DFT results

## KSnF3 [R-3], (10-11) surface, 5.3 Å film
HISS results
E$_{vac}$ − E$_{CBM}$: 1.05 eV

## pyrite-type ruthenium disulphide, (110) slab, 7.9 Å slab
LDA results
E$_{vac}$ − E$_{CBM}$: 4.86 eV

## strontium tellurate [P2/c, No. 13], (010) slab, 6.0 Å slab
TASK results
E$_{vac}$ − E$_{CBM}$: 2.10 eV

## NaAlSe2 [I-42d], (110) surface, 7.0 Å film
HSE06 results
E$_{vac}$ − E$_{CBM}$: 2.51 eV

## K2MgSnTe4 [I-42m], (100) surface, 4.3 Å film
HSE06 results
E$_{vac}$ − E$_{CBM}$: 3.49 eV

## Ag$_{2}$SnSe$_{3}$ [Cmc2$_{1}$, No. 36], (010) slab, 11.0 Å slab
PBEsol results
E$_{vac}$ − E$_{CBM}$: 4.91 eV

## Ca$_{3}$HfZr$_{2}$N$_{6}$ [C2/m, No. 12], (100) slab, 14.1 Å slab
HSEsol results
E$_{vac}$ − E$_{CBM}$: 2.39 eV

## α-cristobalite germania, (101) slab, 8.2 Å slab
SCAN+rVV10 results
E$_{vac}$ − E$_{CBM}$: 5.03 eV

## thallium oxychloride, bromine incorporated on the chlorine sublattice in a sheet, 1 out of 8
r²SCAN results
remark: doubtful
E$_{vac}$ − E$_{CBM}$: 6.31 eV

## CsPO$_{2}$H$_{2}$ [Pnma, No. 62], (001) slab, 11.9 Å slab
HSE06 results
E$_{vac}$ − E$_{CBM}$: 0.51 eV

## RaAgSF [P4/nmm], (100) surface, 6.4 Å film
HSE06 results
E$_{vac}$ − E$_{CBM}$: 1.93 eV

## Mn$_{2}$GeI$_{6}$ [P$\bar{3}$1m, No. 162], atomically thin sheet, 1 monolayer
SCAN+rVV10 results
remark: not the ground state
E$_{vac}$ − E$_{CBM}$: 3.48 eV

## strontium polonide [Fm$\bar{3}$m, No. 225], (001) slab, 6.8 Å slab
r²SCAN results
E$_{vac}$ − E$_{CBM}$: 2.35 eV

## Ga4TeSeS2, neutral S_{Se} in a sheet, 32-atom cell
r²SCAN results
remark: doubtful
E$_{vac}$ − E$_{CBM}$: 3.89 eV

## Ba$_{2}$CaUO$_{6}$ [P2$_{1}$/c, No. 14], (010) slab, 12.2 Å slab
HSEsol results
E$_{vac}$ − E$_{CBM}$: 2.21 eV

## WSiC$_{2}$ [R3m, No. 160], (11$\bar{2}$0) slab, 6.2 Å slab
r²SCAN results
E$_{vac}$ − E$_{CBM}$: 4.55 eV